Simulation summary

Within DFT (r2SCAN), RbF in Pm-3m is found to have a mean phonon frequency (Rb) of 91 cm-1 and a mean phonon frequency (F) of 168 cm-1.
Within DFT (r2SCAN), CaZnP in C2/m is found to have a mean phonon frequency (Ca) of 178 cm-1, a mean phonon frequency (Zn) of 139 cm-1 and a mean phonon frequency (P) of 239 cm-1.
Within r2SCAN+U, CoMnAsO6 in C2/c is found to have a mean phonon frequency (Co) of 216 cm-1, a mean phonon frequency (Mn) of 357 cm-1, a mean phonon frequency (As) of 298 cm-1 and a mean phonon frequency (O) of 499 cm-1.
Within r2SCAN+rVV10, AgRh2F12 in P-1 is found to have a mean phonon frequency of 297 cm-1, a Debye temperature of the mean phonon frequency of 569 K, a widest phonon gap of 80 cm-1, a zero point energy of 55.2 meV/atom and an isochoric specific heat at 298 K of 0.563 J/(g K).
DyTaO4 in P2/c was studied in DFT (r2SCAN), where its mean phonon frequency (Dy) equals 140 cm-1, its mean phonon frequency (Ta) equals 188 cm-1 and its mean phonon frequency (O) equals 462 cm-1.
NbSbO4 in Pna21 was studied in DFT (r2SCAN), where its mean phonon frequency (Nb) equals 251 cm-1, its mean phonon frequency (Sb) equals 150 cm-1 and its mean phonon frequency (O) equals 417 cm-1.
Within DFT (r2SCAN), Ca4MgAu in F-43m is found to have a mean phonon frequency (Ca) of 131 cm-1, a mean phonon frequency (Mg) of 151 cm-1 and a mean phonon frequency (Au) of 55 cm-1.
Within DFT (r2SCAN), TaRu7 in P-6m2 is found to have a mean phonon frequency (Ta) of 132 cm-1 and a mean phonon frequency (Ru) of 182 cm-1.
CaSn2F6 in C2/c was studied in DFT (r2SCAN), where its mean phonon frequency (Ca) equals 212 cm-1, its mean phonon frequency (Sn) equals 124 cm-1 and its mean phonon frequency (F) equals 255 cm-1.
Within r2SCAN+U, GaTiF6 in P-1 is found to have a mean phonon frequency (Ga) of 258 cm-1, a mean phonon frequency (Ti) of 320 cm-1 and a mean phonon frequency (F) of 304 cm-1.
cristobalite-type BPO4 in I-4 was studied in DFT (r2SCAN), where its mean phonon frequency (B) equals 842 cm-1, its mean phonon frequency (P) equals 671 cm-1 and its mean phonon frequency (O) equals 597 cm-1.
Within DFT (r2SCAN), BaLa2IrO6(O2) in P2/m is found to have a mean phonon frequency (Ba) of 98 cm-1, a mean phonon frequency (La) of 131 cm-1, a mean phonon frequency (Ir) of 195 cm-1 and a mean phonon frequency (O) of 396 cm-1.
Within r2SCAN+rVV10, IrS4 in P2_1/c is found to have a mean phonon frequency (Ir) of 136 cm-1 and a mean phonon frequency (S) of 285 cm-1.
Within DFT (r2SCAN), Ba7Sc(BO3)6 in R-3 is found to have a mean phonon frequency (Ba) of 91 cm-1, a mean phonon frequency (Sc) of 256 cm-1, a mean phonon frequency (B) of 854 cm-1 and a mean phonon frequency (O) of 423 cm-1.
CdZn4O5 in I-4m2 was studied in DFT (r2SCAN), where its mean phonon frequency (Cd) equals 122 cm-1, its mean phonon frequency (Zn) equals 182 cm-1 and its mean phonon frequency (O) equals 437 cm-1.
SnHPO4 in P2_1/c was studied in r2SCAN+rVV10, where its mean phonon frequency (Sn) equals 109 cm-1, its mean phonon frequency (H) equals 1566 cm-1, its mean phonon frequency (P) equals 629 cm-1 and its mean phonon frequency (O) equals 491 cm-1.
Within DFT (r2SCAN), NaAuF4 in I4/mcm is found to have a mean phonon frequency (Na) of 163 cm-1, a mean phonon frequency (Au) of 147 cm-1 and a mean phonon frequency (F) of 309 cm-1.
Within r2SCAN+U, Ba2Cu2NiF12 in P-1 is found to have a mean phonon frequency (Ba) of 91 cm-1, a mean phonon frequency (Cu) of 281 cm-1, a mean phonon frequency (Ni) of 252 cm-1 and a mean phonon frequency (F) of 289 cm-1.
Within DFT (r2SCAN), KLiPO3F·H2O in P21/c is found to have a mean phonon frequency (K) of 123 cm-1, a mean phonon frequency (Li) of 435 cm-1, a mean phonon frequency (H) of 1712 cm-1, a mean phonon frequency (P) of 635 cm-1, a mean phonon frequency (O) of 460 cm-1 and a mean phonon frequency (F) of 333 cm-1.
Within r2SCAN+U, AlCrSnO6 in P4_2nm is found to have a mean phonon frequency of 416 cm-1, a Debye temperature of the mean phonon frequency of 797 K, a widest phonon gap of 22 cm-1, a zero point energy of 77.3 meV/atom and an isochoric specific heat at 298 K of 0.544 J/(g K).
Within r2SCAN+U, Mg14CoVO16 in Pmmm is found to have a mean phonon frequency (Mg) of 346 cm-1, a mean phonon frequency (Co) of 225 cm-1, a mean phonon frequency (V) of 294 cm-1 and a mean phonon frequency (O) of 444 cm-1.
Within DFT (r2SCAN), AgBi2RhO6 in R3 is found to have a mean phonon frequency (Ag) of 87 cm-1, a mean phonon frequency (Bi) of 113 cm-1, a mean phonon frequency (Rh) of 258 cm-1 and a mean phonon frequency (O) of 368 cm-1.
Ag2ZnSnTeS3 in Cm was studied in r2SCAN+rVV10, where its mean phonon frequency (Ag) equals 72 cm-1, its mean phonon frequency (Zn) equals 138 cm-1, its mean phonon frequency (Sn) equals 138 cm-1, its mean phonon frequency (Te) equals 110 cm-1 and its mean phonon frequency (S) equals 249 cm-1.
Within DFT (r2SCAN), Co8Ir in I4/mmm is found to have a mean phonon frequency (Co) of 203 cm-1 and a mean phonon frequency (Ir) of 131 cm-1.